Calculations on germanium (Ge) (space group P4_2/mnm) with r2SCAN meta-GGA yield a formation energy of 0.1 eV per atom.
With r2SCAN meta-GGA, we obtain for the terbium dysprosium silver oxide TbDyAg2O4 (space group P-3m1) (remark: 4f levels left out) a calculated least direct gap of 3.12 eV.
With r²SCAN with spin–orbit coupling, we obtain for ordered Rb0.5K1.5SeO3 (space group P-3) a valence spin splitting of 0.00 meV, a valence spin splitting coefficient α of 0.00 eV Å, a conduction spin splitting of 0.00 meV and a conduction spin splitting coefficient α of 0.00 eV Å.
With r2SCAN meta-GGA, we obtain for the lanthanum magnesium sulfide La5MgS8 (space group I-4) a mean Bader basin volume (La) of 20.7 Å³, a mean Bader basin volume (Mg) of 6.9 Å³ and a mean Bader basin volume (S) of 27.5 Å³.
Calculations on intermetallic NbW (space group P4/nmm) with r2SCAN meta-GGA yield a resistivity times mean free path along worst axis of 7.84 ×10⁻¹⁶ Ω m².
Calculations on intermetallic CaCo2Ga (space group R-3m) with r2SCAN meta-GGA yield a states at the Fermi level of 0.37 per eV per atom.
Calculations on intermetallic BaIr2Sn2 (space group I4/mmm) with r2SCAN meta-GGA yield a nearest neighbours (Ir–Ir) of 2.50 Å, a nearest neighbours (Ir–Sn) of 2.74 Å and a nearest neighbours (Ba–Ir) of 3.49 Å.
Calculations on intermetallic Zr2Ni2Cu (space group P4/mbm) with r2SCAN meta-GGA yield a colour CIELAB (L*) of 79, a colour CIELAB (a*) of 0.00, a colour CIELAB (b*) of 1 and a colour CIELAB (C*) of 1.
Calculations on Ca2Mg3Rh (space group R-3m) with r2SCAN meta-GGA yield a nearest neighbours (Mg–Rh) of 2.87 Å and a nearest neighbours (Ca–Mg) of 3.31 Å.
With r2SCAN meta-GGA, we obtain for the cesium aluminum chromium oxide CsAlCr2O8 (space group C2/m) a volume of 16 Å³ per atom.
With r²SCAN+U, we obtain for 2H-AgNiO2 (space group P63/mmc) a magnetic moment of 0.2 μB per atom.
With r2SCAN meta-GGA, we obtain for intermetallic CaLa3Mg2 (space group P4/mmm) a nearest neighbours (La–Mg) of 3.41 Å and a nearest neighbours (Ca–La) of 3.85 Å.
Calculations on Li4ZnSeO6 (space group C2) with r2SCAN meta-GGA yield an electron density of states mass of 0.70 m_e, an effective density of conduction states at 300 K of 1.5e+19 per cm³, a distance to the next conduction band of 3.92 eV, a hole mass of 2.9 m_e, a hole density of states mass of 6.3 m_e and an effective density of valence states at 300 K of 3.9e+20 per cm³.
With r2SCAN meta-GGA, we obtain for Ba2Mn2P2N (space group C2/m) a log moment slope with log volume of 0.62 and a hydrostatic bulk modulus of 55.0 GPa.
With r²SCAN+rVV10, we obtain for C8H15NO6 (space group P1) a hole mass (along a) of 1.6 m_e.
With r2SCAN meta-GGA, we obtain for CaMg2Ag2Sn2 (space group R-3m) a states at the Fermi level of 0.22 per eV per atom.